DFT results

crystal & case & method & Wiberg bond order from Co to the ligand's phenolic O & Wiberg bond order from Co to the ligand's carbonyl O & lowest Co–O(H2O) WBI & largest Wiberg index between cobalt and any aqua ligand \\
\hline
[Co(C$_{6}$H$_{5}$O$_{3}$)(H$_{2}$O)$_{4}$]⁺ cation in water & octahedral, quartet, ligand bound by 1 carbonyl O and 1 phenolic O; ligand, in any protonation state: maltolate & ωB97M-V/SMD//B3LYP-D4 with no outer waters & 0.24 & 0.18 & 0.14 & 0.15 \\